DFT results

Crystal & Space group & System & Functional & Remark & E_surf [J m⁻²] \\
\hline
LiGa2 & #65 & (010)-oriented surface & r²SCAN & - & 0.6 \\
NbWGeSi3 & #99 & (102)-oriented surface & r²SCAN & - & 2.0 \\
Bi4GeO7Te & Pmc21 & (100) surface & r²SCAN & may be polar & 1.1 \\
Ca8GeSb & #99 & (201)-oriented surface & r2SCAN+rVV10 & - & 0.6 \\
HgBe4Te5 & #119 & (101)-oriented surface & r2SCAN+rVV10 & - & 0.5 \\
Zn2SiSe4 & #82 & (123)-oriented surface & r2SCAN+rVV10 & - & 0.7 \\
SrW4C4 & #87 & (121)-oriented surface & r²SCAN & - & 1.9 \\
Ba4ZnGaN4 & Cmmm & (001) surface & r2SCAN+rVV10 & - & 0.5 \\